DFT results

According to DFT (PBEsol), the band of the O-H stretch of OH bonded to Si (one mode per cell) at the reacting site before the step Hf-O-H* + HfCl4 → Hf-O-HfCl3* + HCl (earlier: HfCl4 binds at O-H and loses Cl as HCl, then H2O replaces the grafted group's Cl with OH, releasing HCl (three times)) on (101)-oriented alpha-cristobalite SiO₂ with 4.9 Q3 Si-OH surface sites per nm² (cell area 1.6 nm²) has a mean bond distance of the stretching bonds of 0.975 Å.